Within PBEsol, cubic zinc sulfide (ZnS) in F-43m (under [110] uniaxial tensile stress) (remark: the same calculation in r2SCAN missed its lab check) is found to have an ideal tensile strength (first maximum of the true stress) of 11.8 GPa. Within optB88-vdW, rhombohedral antimony telluride (Sb₂Te₃) in R-3m (tetradymite structure, uniaxial tension along [0001], other stresses relaxed) (remark: the same calculation in r2SCAN+rVV10 missed its lab check) is found to have an ideal tensile strength (first maximum of the true stress) of 1.28 GPa. Within PBEsol, an ordered alloy formed by replacing 1 out of every 16 Ru atoms with Al in ruthenium (Ru) in P6₃/mmc (neutral Ru₁₅Al supercell, space group P-6m2, uniaxial tension along [0001], all other stress components relaxed) (remark: not checked against measurements; earlier instabilities weren't tested; the pure host has one before its peak) is found to have an ideal tensile strength (first maximum of the true stress) of 36.0 GPa, an engineering strain corresponding to the ideal tensile strength of 12.5 % and a relative change in theoretical tensile strength σ_th vs. the pure host of -24.4 %.